Calculated properties

Si2H6* on Si-terminated C54-TiSi2(111); optB88-vdW//rev-vdW-DF2 (remark: the same calculation in rev-vdW-DF2 missed its lab check; some starts fell apart, so it may be short-lived); E_ad (negative = bound): -0.52 eV; formation energy (reference species: SiH4(g), H2(g)): -0.39 eV
substitutional nitrogen impurity (N_O) in an amorphous oxide of In and Ga in the atomic ratio 3:1, O site originally coordinated by Ga (1.93 Å) and three In (2.14, 2.16 and 2.27 Å); DFT (r2SCAN) (remark: a learned potential made the glass; not checked against measurements, and a related check on crystals missed; a single hole may be bound too weakly; one site in one model); correlation energy U: -0.45 eV
isolated Kr⁰–Xe⁰ atom pair, lowest state found, referenced to the free atoms; scalar-relativistic LDA (remark: the same calculation in r2SCAN missed its lab check on noble gases' repulsion below 80 eV); two-body interaction energy at 3.5 Å separation: -0.007 eV; two-body interaction energy at 3.75 Å separation: -0.035 eV
Mo(110), with half a layer of O in threefold hollows (2×1), Cl atom (bonded to Si, and to Mo of the surface) of intact adsorbed SiMe3Cl, coverage 0.89 per nm²; r²SCAN on r²SCAN+rVV10 geometries (remark: at best metastable, as a reacted form is lower); ground-state Bader charge of Cl: -0.75 e; Bader charge on core-ionised Cl, counting the hole's positive charge: -0.09 e; extra electrons in the adsorbate's Bader volumes with the core hole relative to the ground state (overestimate of charge transfer): 0.30
adlayer of iPr-amd on Al/Co-terminated CoAl(110), 1.6 nm² cell, iPr-amd: N,N'-diisopropylacetamidinate; optB88-vdW//rev-vdW-DF2 (remark: not checked against measurements); coverage-dependent average formation energy per adsorbate, θ = 1.3 nm⁻², relative to CH4, NH3 and H2 in the gas phase: 5.00 eV; coverage-dependent average formation energy per adsorbate, θ = 1.9 nm⁻², relative to CH4, NH3 and H2 in the gas phase: 5.19 eV
(Ta, N) co-substituted perovskite SrTiO3 (1 Ta on Ti sites and 1 N on O sites per 8 formula units), minimum-energy configuration among those examined, symmetry P1, at zero applied stress; r²SCAN+rVV10 (remark: not checked against measurements); effective coordination number of Ti: 5.8; maximum displacement of titanium atoms from their ideal sites: 0.10 Å; average length of the bonds to tantalum: 1.986 Å; shortest nearest-neighbour bond length at Ta sites: 1.909 Å; effective coordination number of Ta: 5.9; maximum displacement of tantalum atoms from their ideal sites: 0.10 Å
Si(100)-(2×1):I with one I on each dimer atom, etch step (*Si)2(*SiI)SiI + I(g) → (*Si)2SiI2 + *SiI• (I• breaking the Si-Si dimer bond), cell area 1.18 nm²; r²SCAN+rVV10 (remark: a ligand bridges two atoms, which the equation doesn't show; includes the strain of a crowded layer; its electronic state is in doubt); bond length of the newly formed Si–I bond in the product state: 2.44 Å
Ru(0001) (clean surface), reaction Hf(NMe2)4 → C8H23HfN4* + H* (by C-H scission; Hf(NMe2)4 = tetrakis(dimethylamido)hafnium) at a full inhibitor layer of trimethoxy(propyl)silane (bound by Si(nPr)(OMe)3 → SiC6H15O3* + ½ H2; 1.9 per nm²), supercell area of 1.57 nm²; r²SCAN+rVV10 (remark: not checked against measurements); transition-state energy relative to the separated reactants: 0.52 eV; surface reaction barrier starting from the adsorbed state: 1.30 eV; increase in TS energy caused by the inhibitor, relative to the uninhibited surface, each at its best site: 4.09 eV; energy of the adsorbed products relative to the separated reactants: -0.04 eV
polar orthorhombic (Pca21) ZrO2 with In on 6.25% of the cation sites and compensating vacancies on 1.56% of the O sites, coherently strained (001) film, 0% biaxial, disorder represented by one Zr30In2O63 quasirandom cell, single ferroelectric domain, 1-axis long, 3-axis parallel to the fluorite-referenced polarization; DFT (r2SCAN) (remark: not checked against measurements); stiffness matrix element C44: 80 GPa; stiffness matrix element C55: 74 GPa; stiffness matrix element C66: 107 GPa
a-In–Ga–Zn–O with cation ratio In:Ga:Zn = 3:1:1, In atom (with a share of the trapped electrons; neighbours O at 2.15, 2.19, 2.27 and 2.31 Å; nearest metal In at 2.78 Å; 1.77 Å from the defect) at an O vacancy holding one H (charge -1; as H on metal; the missing O was bonded to 3 In; nearest metals In at 1.8 Å, In at 2.0 Å, In at 2.5 Å, Zn at 2.6 Å and In at 3.6 Å); DFT (r2SCAN) (remark: such values missed their lab check, which had only other elements; a learned potential made the glass; metals trap two of the electrons, and in HSE06 such forms are almost never as stable as charge +1); ¹¹⁵In NMR quadrupolar coupling parameter C_Q: -208 MHz; EFG asymmetry parameter η: 0.62
gaseous ReF4, name: rhenium tetrafluoride; ωB97X-D3(BJ); zero-point vibrational energy (ZPVE): 0.235 eV; harmonic frequency of the softest vibrational mode: 122 cm⁻¹; maximum harmonic vibrational wavenumber: 736 cm⁻¹
HfZrO4 (space group Pc), Al on Hf's site, polar orthorhombic phase, Hf and Zr in alternate (001) planes, charge 0, spin 1/2, about C1 symmetry; hybrid DFT (HSE06) (remark: a lower, rearranged state exists); total spin population on the Al atoms: -0.01 electrons; total spin population on the Hf atoms: -0.01 electrons; total spin population on the O atoms: 1.03 electrons; total spin population on the Zr atoms: -0.01 electrons
aqueous cleavage of the Ti-N bond of Ti(OOH)(OH)2-NHTi(OH)3 (a cluster model of titanium nitride in peroxide) by HF with H3O⁺, via initial addition of the incoming ligand to the metal, 1 M etchant as a preformed complex, 3 added explicit waters; ωB97M-V/SMD//B3LYP-D4 (remark: this method missed its lab check; no saddle was found, so a constrained structure stands in for it; includes the metal's uptake of water; the metal may hold too few waters; forms with a further bridge, which can be much lower, were left out); relative electronic energy of TS2 (Ti-N scission, separated reactants as zero): -90.8 kJ/mol
rutile phase of TiO2, (111) epilayer, strain = 50% of the pseudomorphic value on WO2, SG C2/c, ideal rutile axes a ≤ b; DFT (PBEsol) (remark: the same calculation in PBEsol on the r2SCAN+rVV10 structure missed its lab check); ε_∞ along a: 6.72; bb component of the electronic dielectric tensor: 6.72; clamped-ion dielectric constant in the c direction: 8.46
a C dangling bond (backed by three Si) near the interface of Al2O3 on 4H-SiC(0001), 1.1 Å into the 4H-SiC from interface 2, the C face, (000-1), of 4H-SiC against Al2O3; HISS (remark: one site in one model; the same calculation in HSE06 failed its lab check); effective correlation energy U_eff at charge state 0: 1.77 eV
CoSi2 (space group Fm-3m), dissolved Ta, rich limits set by the pure elements or spontaneous vacancies, ignoring other compounds; PBEsol on r²SCAN geometries (remark: not checked against measurements); equilibrium interstitial diffusion activation energy Q in the Co-rich limit, measured from its lowest-energy site: 3.23 eV; equilibrium interstitial diffusion activation energy Q in the Si-rich limit, measured from its lowest-energy site: 2.85 eV
metallic rhodium (space group Fm-3m, No. 225), sheared along [100] on (001), cell otherwise free to relax; DFT (r2SCAN); strain energy at 1.4% shear strain: 1.6 meV atom⁻¹; strain energy at 3.5% shear strain: 10.3 meV atom⁻¹; strain energy at 7% shear strain: 40.0 meV atom⁻¹; strain energy at 10.5% shear strain: 84.7 meV atom⁻¹; strain energy at 12.2% shear strain: 110.2 meV atom⁻¹; strain energy at 14% shear strain: 136.4 meV atom⁻¹
hydroxylated wurtzite ZnO(0001), with 5.6 bridging OH per nm², after adsorbing 0.9 HCl per nm², 1.08 nm² cell; r²SCAN+rVV10 (remark: a rebuilt layer, which a real surface needn't reach; from a provisional projection; the polar slab has an unscreened field); average O-Zn back-bond ICOHP before surface modification (bonds that stay intact, surface O that receives 1 added H): -1.60 eV; final-state average ICOHP of the unbroken back bonds to Zn of surface O atoms having 1 added H neighbours: -1.82 eV
surface-bound CH3CH(CH3)OH on aluminum-terminated Al3Ti(110); RPBE//rev-vdW-DF2 (remark: the same calculation in rev-vdW-DF2 missed its lab check); E_ad (negative = bound): -0.23 eV; formation energy (gas-phase references: CH4, H2O, H2): 2.36 eV
Ga-Zn-O in the amorphous phase (Ga:Zn at. ratio 1:1), Zn atom (with a share of the trapped electrons; neighbours O at 2.02, 2.03 and 2.47 Å; nearest metal Zn at 2.41 Å; 2.78 Å from the defect) at interstitial H (charge -1; as a hydroxyl; nearest metals Ga at 2.5 Å, Ga at 2.5 Å, Zn at 2.5 Å, Zn at 2.6 Å and Zn at 2.8 Å); HSE06 ΔSCF on r²SCAN geometries (remark: not checked against measurements; a learned potential made the glass; metals trap two of the electrons, and in HSE06 such forms are almost never as stable as charge +1; without the cell's charged background, about 0.2 eV higher per unit of positive charge); Zn 2p core-level shift (CLS) from the mean Zn binding energy in the pristine film: -0.24 eV
monoclinic (P21/c) Hf0.5Zr0.5O2 with Ti on 6.25% of the cation sites, clamped to the polar phase's (001) plane at +1% biaxial strain, in its own lowest orientation, one quasi-random Hf15Zr15Ti2O64 cell; DFT (PBEsol) (remark: not checked against measurements); energy relative to the polar orthorhombic Pca2_1 film: -55.3 meV per formula unit
HfO2 (Pca2₁), -2% biaxial strain in the (001) plane of the film; r²SCAN+rVV10; volume per cation site: 32.21 Å³; average anion off-centring along the polar direction, relative to the fluorite sites: 0.300 Å; σ_in-plane, mean (+ tensile, − compressive): -10.7 GPa
tetragonal (P42/nmc) ZrO2 with Si on 6.25% of the cation sites, clamped to the polar phase's (001) plane at +1% biaxial strain, in its own lowest orientation, one quasi-random Zr30Si2O64 cell; DFT (PBEsol) (remark: the same calculation in r2SCAN+rVV10 missed its lab check; the tetragonal cell is distorted, and is tetragonal only on average); E − E(monoclinic film): 15.4 meV per formula unit
H2O + Ga(OH)2(AsH2)(H2O) → AsH3 + Ga(OH)3(H2O) (in water), 1 mol dm⁻³ in pure water, undissociated forms, no explicit solvent; ωB97M-V/SMD//B3LYP-D4 (remark: checked against only a few measurements); reaction Gibbs energy Δ_rG at 25 °C: -3.9 kJ/mol; Δ_rE (electronic): 14.1 kJ/mol